Simulation summary

Mg$_{9}$Se$_{8}$I$_{2}$ in #164 by r2SCAN => formation energy from the elements -1.40 eV per atom
LiBe$_{2}$AlS$_{4}$ in #121 by r2SCAN => formation energy from the elements -1.29 eV per atom
NaNbSe$_{2}$ in #194 by optB86b-vdW => formation energy from the elements -1.05 eV per atom
CaBN in #12 by r2SCAN => formation energy from the elements -1.03 eV per atom
YP$_{2}$O$_{6}$F in #12 by r2SCAN => formation energy from the elements -2.91 eV per atom
Sb5Te4 in P-3m1 by r2SCAN => formation energy from the elements -0.05 eV per atom
BeSn$_{2}$F$_{6}$ in #5 by r²SCAN+rVV10 => formation energy from the elements -2.77 eV per atom
MgTiIr$_{2}$ in #225 by r2SCAN => formation energy from the elements -0.86 eV per atom